DFT results

Within a mean-field microkinetic model on RPBE//rev-vdW-DF2 (worse than guessing on published processes), thermal ALD of Ir on Ir(211) using sequential pulses of CpIr(CO)2, O2 and H2 (doses: 10 Pa for 2 s then 100 Pa for 10 s then 100 Pa for 10 s, with 5 s purges) (remark: this model missed its lab check; every site acts as a step edge in the model; the precursor already loosens a ligand as it lands; the model has no sink for the precursor's carbon, so any that stays limits growth; etching, with solid C favoured; that may be false, as this functional puts deposition too far uphill; etching may be this functional's error) is found to have a net Ir GPC at 100 °C of -0.43 atoms/nm².